DFT-LDA predicts that a MoS2 multilayer of 6 layers in AbA CaC AbA CaC AbA BcB order (sites lettered from the bottom, anions in capitals) (remark: not checked against measurements) has a calculated VBM–CBM gap of 0.8 eV.
hybrid DFT (HSE06) gives charge-compensated Pr-doped tetragonal HfO2 (P42/nmc) with Pr on 18.8% of cation sites and vacancies on 4.69% of O sites (stress-free, one quasi-random Hf26Pr6O61 cell) (remark: not checked against measurements; the tetragonal cell is distorted, and is tetragonal only on average; nearer to cubic than to tetragonal; 4f levels left out) a calculated VBM–CBM gap (counting any defect levels) of 5.6 eV.
HSE06 on r2SCAN+rVV10 geometries gives scandium-doped HfO2, antipolar orthorhombic phase (Pbca), 6.25% of cation sites doped, 1.56% of oxygen sites vacant as compensation (clamped to the polar phase's (001) plane at -2% biaxial strain, in its own lowest orientation, one quasi-random Hf30Sc2O63 cell) (remark: not checked against measurements) a calculated VBM–CBM gap (counting any defect levels) of 5.2 eV.
HSE06 on r2SCAN+rVV10 geometries predicts that zinc blende GaN with Mg on 6.25% of the cation sites and W on 2.08% of the cation sites (stress-free, one quasi-random Ga44Mg3WN48 cell) (remark: this method missed its lab check) has a calculated VBM–CBM gap (counting any defect levels) of 2.9 eV.
DFT (r2SCAN) gives rock-salt AlN co-doped with 4.17 at.% Mg and 4.17 at.% Ge (cation basis) (stress-free, one quasi-random Al44Mg2Ge2N48 cell) (remark: the same calculation in HSE06 missed its lab check) a calculated VBM–CBM gap (counting any defect levels) of 3.7 eV.
DFT (r2SCAN) predicts that polar orthorhombic (Pca21) ZrO2 with Nd on 6.25% of the cation sites and compensating vacancies on 1.56% of the O sites ((111) film at -2% biaxial strain, one quasi-random Zr30Nd2O63 cell) (remark: not checked against measurements; 4f levels left out) has a calculated VBM–CBM gap (counting any defect levels) of 4.1 eV.
DFT (PBEsol) predicts that AlN in the flat-layer P6_3/mmc-type hexagonal structure (planarity imposed), with Mg on 16.7% and Si on 16.7% of cation sites (clamped to the wurtzite phase's (0001) plane at -1% biaxial strain, one quasi-random Al32Mg8Si8N48 cell) (remark: the same calculation in HSE06 missed its lab check) has a calculated VBM–CBM gap (counting any defect levels) of 3.0 eV.
HSE06 on r2SCAN+rVV10 geometries predicts that a 3R-like WSi2N4 homobilayer with the stacking sequence AbBcBbA BcCaCcB (at +4% biaxial strain, sites lettered from the bottom, anions in capitals) (remark: not checked against measurements) has a calculated VBM–CBM gap of 1.5 eV.